r2SCAN+rVV10 run on clean platinum (111) surface, reaction Ru(tmm)(CO)3 → C7H5O3Ru* + H* (by C-H scission; Ru(tmm)(CO)3 = tricarbonyl(trimethylenemethane)ruthenium), lateral cell area: 1.07 nm² (remark: its electronic state is in doubt) finished: transition-state Bader charge of the reacting Pt atom = 0.05 e, transition-state Bader charge of the reacting C atom = -0.18 e, transition-state Bader charge of the reacting H atom = 0.07 e